## Cl$_{4}$Os (space group Cmmm), bismuth dopant on an osmium site (BiOs), on 1 of 6 sublattice sites
r²SCAN+rVV10 results
computed gap between filled and empty levels: 0.000 eV

## RuCuAl (space group F-43m), Au substituting for Ru, 1 in 8
HSE06 hybrid DFT results
computed gap between filled and empty levels: 0.000 eV